Simulation summary

Calculations on a Zn atom (bonded to 4 O; 3.37 Å from the defect) at interstitial H (charge -1; as H on metal; nearest metals In at 1.8 Å, In at 2.1 Å, Zn at 2.2 Å, Zn at 2.4 Å and Zn at 3.2 Å) in amorphous In-Ga-Zn oxide (In:Ga:Zn = 1:1:4) with r²SCAN (remark: such values missed their lab check; a learned potential made the glass; usually not the lowest form at this charge) yield a ⁶⁷Zn quadrupole coupling C_Q (eQV_zz/h) of -19.6 MHz and an EFG asymmetry parameter η of 0.62.

With LAK on r2SCAN geometries, we obtain for a Zn atom (bonded to 5 O; 3.51 Å from the defect) at interstitial H (charge +1; as a hydroxyl; nearest metals Zn at 2.3 Å, Zn at 2.5 Å, In at 2.8 Å, In at 2.8 Å and In at 3.0 Å) in amorphous In-Zn-O with In:Zn = 1:3 (remark: such values missed their lab check; a learned potential made the glass; includes a lasting rearrangement of the glass) a ⁶⁷Zn quadrupole coupling C_Q (eQV_zz/h) of 7.6 MHz.

Calculations on a Zn atom (bonded to 4 O at 1.94 to 2.00 Å) in amorphous In-Zn-O with In:Zn = 1:5 (undefected host, quenched structure no. 5) with r2SCAN with semicore states (remark: such values missed their lab check; a learned potential made the glass) yield a ⁶⁷Zn quadrupole coupling C_Q (eQV_zz/h) of 23.7 MHz.

Calculations on a Zn atom (bonded to 5 O; 3.84 Å from the defect) at an O vacancy (charge 0; the missing O was bonded to 3 Ga; nearest metals Ga at 1.5 Å, Ga at 1.6 Å, Ga at 2.8 Å, Ga at 3.1 Å and Ga at 3.7 Å) in amorphous Ga-Zn-O with Ga:Zn = 5:1 with r²SCAN (remark: such values missed their lab check; a learned potential made the glass) yield a ⁶⁷Zn quadrupole coupling C_Q (eQV_zz/h) of -11.0 MHz and an EFG asymmetry parameter η of 0.58.

With LAK on r2SCAN geometries, we obtain for a Zn atom (bonded to 5 O; 2.63 Å from the defect) at interstitial H (charge -1; as a hydroxyl; nearest metals Zn at 2.4 Å, Zn at 2.5 Å, Zn at 2.6 Å, Zn at 2.6 Å and Zn at 2.8 Å) in amorphous Ga-Zn-O with Ga:Zn = 1:5 (remark: such values missed their lab check; a learned potential made the glass; it may ionize in a larger cell; metals trap two of the electrons, and in HSE06 such forms are almost never as stable as charge +1; includes a lasting rearrangement of the glass) a ⁶⁷Zn quadrupole coupling C_Q (eQV_zz/h) of 13.9 MHz.

Calculations on a Zn atom (bonded to 4 O at 1.90 to 1.98 Å) in amorphous indium gallium zinc oxide with an atomic ratio of In:Ga:Zn = 2:1:3 (undefected host, quenched structure no. 7) with r2SCAN with semicore states (remark: such values missed their lab check; a learned potential made the glass) yield a ⁶⁷Zn quadrupole coupling C_Q (eQV_zz/h) of 10.8 MHz.

With LAK on r2SCAN geometries, we obtain for a Zn atom (bonded to 4 O; 3.47 Å from the defect) at interstitial H (charge -1; as H on metal; nearest metals In at 1.8 Å, In at 1.9 Å, Zn at 2.7 Å, Zn at 3.0 Å and In at 3.2 Å) in amorphous indium gallium zinc oxide with an atomic ratio of In:Ga:Zn = 2:1:1 (remark: such values missed their lab check; a learned potential made the glass; usually not the lowest form at this charge) a ⁶⁷Zn quadrupole coupling C_Q (eQV_zz/h) of 30.1 MHz.

With r²SCAN, we obtain for a Zn atom (neighbours O at 1.86, 1.95 and 2.05 Å; H at 1.67 Å; nearest metal Zn at 2.72 Å; 1.67 Å from the defect) at interstitial H (charge -1; as H on metal; nearest metals Zn at 1.7 Å, Ga at 1.9 Å, Zn at 2.1 Å, Ga at 2.4 Å and Zn at 2.9 Å) in amorphous indium gallium zinc oxide with an atomic ratio of In:Ga:Zn = 1:3:6 (remark: such values missed their lab check; a learned potential made the glass; usually not the lowest form at this charge) a ⁶⁷Zn quadrupole coupling C_Q (eQV_zz/h) of -24.5 MHz and an EFG asymmetry parameter η of 0.27.